Calculated properties

With HSE06, we obtain for the nickel interstitial (Niᵢ) in wurtzite beryllia (P6₃mc, hexagonal) (using elemental reference phases for the atomic chemical potentials) (remark: a lower state may be missing; a hybrid suits this metal reservoir poorly; not checked against measurements) a defect formation energy with EF halfway between the VBM and CBM of 7.62 eV, a lowest-formation-energy charge state at midgap of 1 e, an E_form at the VBM (q = +3) of -0.98 eV, an E_form at the VBM (q = +2) of -0.88 eV, an E_form at the VBM (q = +1) of 2.84 eV and an E_form at the VBM (q = 0) of 8.19 eV.
With r2SCAN with HSE06 band edges, we obtain for Ti on Mg's site in MgZn7Se8 (F-43m) (an ordered alloy, with the pure elements as reservoirs) (remark: not checked against measurements) a defect formation energy with EF halfway between the VBM and CBM of 0.90 eV and a lowest-formation-energy charge state at midgap of 1 e.
With HSE06, we obtain for substitutional lanthanum on the hafnium site (La_{Hf}) in tetragonal hafnium dioxide (using elemental reference phases for the atomic chemical potentials) (remark: a hybrid suits this metal reservoir poorly; not checked against measurements) a defect formation energy with EF halfway between the VBM and CBM of 1.48 eV, a lowest-formation-energy charge state at midgap of -1 e, an E_form at the VBM (q = -1) of 4.63 eV and an E_form at the VBM (q = -2) of 10.48 eV.
With r2SCAN+rVV10 with HSE06 band edges, we obtain for substitutional hafnium on the germanium site (Hf_{Ge}) in ordered GeSe₀.₇₅S₀.₂₅ (P1̄, triclinic) (ordered alloy, Wyckoff site 2i with 1 S and 2 Se neighbors at an average distance of 2.53 Å, chemical potentials of the pure elements) (remark: a lower state may be missing; not checked against measurements) a defect formation energy with EF halfway between the VBM and CBM of -1.00 eV and a lowest-formation-energy charge state at midgap of 1 e.
With r2SCAN with HSE06 band edges, we obtain for substitutional gallium on the calcium site (Ga_{Ca}) in cubic calcium difluoride (using elemental reference phases for the atomic chemical potentials) (remark: not checked against measurements) a defect formation energy with EF halfway between the VBM and CBM of 5.56 eV and a lowest-formation-energy charge state at midgap of 1 e.
Calculations on platinum on a lattice site (Pt_{Ge}) in germanium (using elemental reference phases for the atomic chemical potentials) with r2SCAN with HSE06 band edges (remark: an unsure finite-size correction; not checked against measurements) yield a defect formation energy with EF halfway between the VBM and CBM of 0.35 eV and a lowest-formation-energy charge state at midgap of 0.00 e.
Calculations on substitutional sodium on the niobium site (Na_{Nb}) in ferroelectric LN (R3c, rhombohedral) (using elemental reference phases for the atomic chemical potentials) with r2SCAN with HSE06 band edges (remark: not checked against measurements) yield a defect formation energy with EF halfway between the VBM and CBM of 8.64 eV and a lowest-formation-energy charge state at midgap of -4 e.
With r2SCAN+rVV10 with HSE06 band edges, we obtain for substitutional tantalum on the tungsten site (Ta_{W}) in 2H-tungsten(IV) selenide (using elemental reference phases for the atomic chemical potentials) (remark: not checked against measurements) a defect formation energy with EF halfway between the VBM and CBM of -1.36 eV and a lowest-formation-energy charge state at midgap of -1 e.
Calculations on substitutional indium on the tantalum site (In_{Ta}) in tritantalum pentanitride (Cmcm, orthorhombic) (Wyckoff position 8f, coordinated by 6 N at 2.09 Å on average, all Δμ = 0) with rev-vdW-DF2 with HSE06 band edges (remark: not checked against measurements) yield a defect formation energy with EF halfway between the VBM and CBM of 5.77 eV and a lowest-formation-energy charge state at midgap of -2 e.
Calculations on In on Al's site in alpha-Al2O3 (R-3c) (with the pure elements as reservoirs) with r2SCAN with HSE06 band edges (remark: not checked against measurements) yield a defect formation energy with EF halfway between the VBM and CBM of 5.06 eV and a lowest-formation-energy charge state at midgap of 0.00 e.
With rev-vdW-DF2 with HSE06 band edges, we obtain for substitutional nickel on the molybdenum site (Ni_{Mo}) in 3R-molybdenum(IV) sulfide (R3m, rhombohedral) (using elemental reference phases for the atomic chemical potentials) (remark: not checked against measurements) a defect formation energy with EF halfway between the VBM and CBM of 4.41 eV and a lowest-formation-energy charge state at midgap of -1 e.
Calculations on the chromium interstitial (Crᵢ) in FeSi-type ruthenium monosilicide (P2₁3, cubic) (using elemental reference phases for the atomic chemical potentials) with r2SCAN with HSE06 band edges (remark: an unsure finite-size correction; a lower state may be missing; not checked against measurements) yield a defect formation energy with EF halfway between the VBM and CBM of 5.35 eV and a lowest-formation-energy charge state at midgap of 2 e.
Calculations on B on Si's site in β-MoSi2 (P6222) (with the pure elements as reservoirs) with r2SCAN with HSE06 band edges (remark: an unsure finite-size correction; not checked against measurements) yield a defect formation energy with EF halfway between the VBM and CBM of 1.02 eV and a lowest-formation-energy charge state at midgap of -1 e.
Calculations on rhenium on a lattice site (Re_{C}) in diamond (carbon) (using elemental reference phases for the atomic chemical potentials) with r2SCAN with HSE06 band edges (remark: not converged with the cell's size; not checked against measurements) yield a defect formation energy with EF halfway between the VBM and CBM of 12.64 eV and a lowest-formation-energy charge state at midgap of 0.00 e.
Calculations on the manganese interstitial (Mnᵢ) in rutile titania (using elemental reference phases for the atomic chemical potentials) with rev-vdW-DF2 with HSE06 band edges (remark: a lower state may be missing; not checked against measurements) yield a defect formation energy with EF halfway between the VBM and CBM of -2.83 eV and a lowest-formation-energy charge state at midgap of 4 e.
With rev-vdW-DF2 with HSE06 band edges, we obtain for the oxygen interstitial (Oᵢ) in 1T-hafnium disulphide (P3̄m1, trigonal) (using elemental reference phases for the atomic chemical potentials) (remark: a lower state may be missing; not checked against measurements) a defect formation energy with EF halfway between the VBM and CBM of -1.26 eV and a lowest-formation-energy charge state at midgap of 0.00 e.
With rev-vdW-DF2 with HSE06 band edges, we obtain for B on Si's site in diamond cubic Si (Fd-3m) (with the pure elements as reservoirs) (remark: not checked against measurements) a defect formation energy with EF halfway between the VBM and CBM of 0.51 eV and a lowest-formation-energy charge state at midgap of -1 e.
Calculations on Zr on In's site in zinc-blende InP (F-43m) (with the pure elements as reservoirs) with rev-vdW-DF2 with HSE06 band edges (remark: not checked against measurements) yield a defect formation energy with EF halfway between the VBM and CBM of -0.59 eV and a lowest-formation-energy charge state at midgap of 1 e.
With r2SCAN with HSE06 band edges, we obtain for substitutional bromine on the nitrogen site (Br_{N}) in gallium(III) nitride (using elemental reference phases for the atomic chemical potentials) (remark: not converged with the cell's size; not checked against measurements) a defect formation energy with EF halfway between the VBM and CBM of 2.78 eV and a lowest-formation-energy charge state at midgap of 2 e.
Calculations on Br on O's site in MgO (Fm-3m) (with the pure elements as reservoirs) with rev-vdW-DF2 with HSE06 band edges (remark: not converged with the cell's size; not checked against measurements) yield a defect formation energy with EF halfway between the VBM and CBM of 7.19 eV and a lowest-formation-energy charge state at midgap of 1 e.
Calculations on substitutional aluminum on the germanium site (Al_{Ge}) in quartz-type germanium oxide (using elemental reference phases for the atomic chemical potentials) with r2SCAN with HSE06 band edges (remark: not checked against measurements) yield a defect formation energy with EF halfway between the VBM and CBM of -1.98 eV and a lowest-formation-energy charge state at midgap of -1 e.
With r2SCAN with HSE06 band edges, we obtain for substitutional gallium on the boron site (Ga_{B}) in Al₇BN₈ (Cm, monoclinic) (ordered alloy, chemical potentials referenced to the elemental phases) (remark: not converged with the cell's size; not checked against measurements) a defect formation energy with EF halfway between the VBM and CBM of -0.91 eV and a lowest-formation-energy charge state at midgap of 0.00 e.
Calculations on Cl on O's site in tetragonal PbTiO3 (P4mm) (on the 1b site with 1 Ti neighbours at a mean 1.76 Å, with the pure elements as reservoirs) with rev-vdW-DF2 with HSE06 band edges (remark: not checked against measurements) yield a defect formation energy with EF halfway between the VBM and CBM of 1.87 eV and a lowest-formation-energy charge state at midgap of 1 e.
With rev-vdW-DF2 with HSE06 band edges, we obtain for substitutional nitrogen on the phosphorus site (N_{P}) in gallium(III) phosphide (using elemental reference phases for the atomic chemical potentials) (remark: not checked against measurements) a defect formation energy with EF halfway between the VBM and CBM of 0.81 eV and a lowest-formation-energy charge state at midgap of 0.00 e.